| Compound | Symmetry | System | Method | Remark | Result |
|---|---|---|---|---|---|
| ZnAl₂O₄ spinel | - | substitutional zirconium impurity at the zinc site, sublattice concentration 1/8 | AM05 | doubtful: the moment doesn't fit the electron count, so bands are partly filled on this k-mesh | net μ_spin per cell 1.48 Bohr magnetons; highest spin magnetic moment among all atomic sites 1.032 Bohr magnetons |
| Ti-Pd compound Ti₅Pd₃ | No. 123 | (110) facet, film thickness 4.1 Å | PBEsol | - | density of states within about 0.2 eV of the Fermi energy 1.584 states/eV per atom |
| α-MoB₂ | - | substitutional lutetium impurity at the molybdenum site, 25% Lu-doped | PBEsol+DMFT | - | largest screened d-shell local moment in the paramagnetic phase 0.192 Bohr magnetons; max. d-shell μ_inst 1.743 Bohr magnetons |
| Y₅SbBi₄ | No. 71 | - | r2SCAN | - | density of states within about 0.4 eV of the Fermi energy 0.130 states/eV per atom |
| Au4Ag3Bi | Pmma | neutral Au-on-Ag antisite (site 1 of 3), 32-atom cell | r2SCAN | - | average nearest-neighbor outward relaxation at the defect site 0.007 angstrom; displacement d_max of the most displaced host atom 0.039 angstrom |
| Rb-Ba-Hg-Bi compound RbBaHgBi | No. 216 | (110) facet, film thickness 8.9 Å | HSE06 | - | computed bandgap energy 0.64 eV |
| lanthanum gold copper silicide (La₂AuCu₄Si₃) | No. 21 | substitutional germanium impurity at the silicon site (5-fold site), sublattice concentration 1/9 | r2SCAN | - | lattice parameter a 5.966 angstrom; lattice parameter b 5.994 angstrom; lattice constant c 9.930 angstrom; average bond length at the dopant site (5 nearest neighbors) 2.516 angstrom; volumetric strain based on volume per atom 0.501 % |
| Ca-Mg-Cu compound Ca₂MgCu₂ | No. 164 | neutral nitrogen at an interstitial site, 30-atom simulation cell | HSE06 | - | density of states within about 0.4 eV of the Fermi energy 0.468 states/eV per atom |